Simulation summary

amorphous SiO2 with 4.1 OH per 100 Å² of surface, (2,4-dimethylpentadienyl)(ethylcyclopentadienyl)ruthenium adsorbed, 1.45 nm² cell
functional: transition-state theory on optB88-vdW//r²SCAN+rVV10
remark: not checked against measurements; one patch of a glass that a learned potential made; the slab has a lower form
Arrhenius activation energy of molecular desorption (250 °C): 1.30 eV
log10 of the rate constant of molecular desorption in s⁻¹ (150 °C): 2.7
log10 of the rate constant of molecular desorption in s⁻¹ (250 °C): 5.7
log10 of the rate constant of molecular desorption in s⁻¹ (350 °C): 7.7
log10 of the rate constant of molecular desorption in s⁻¹ (450 °C): 9.1

beta-gallium oxide [C2/m], Cr-on-Ga substitution, charge +1, spin 1, on the Ga site with 6 O at a mean 2.00 Å, about Cs symmetry, nucleus: Ga with 4 O at 1.83 to 1.86 Å, 3.33 Å from the atom with the most spin, mean of 2 alike
functional: PBEsol on HSE06 geometries
remark: the isotropic part lacks core polarization
isotropic ⁶⁹Ga hyperfine coupling a: 28.6 MHz
axial ⁶⁹Ga hyperfine coupling b (A∥ = a + 2b): 1.52 MHz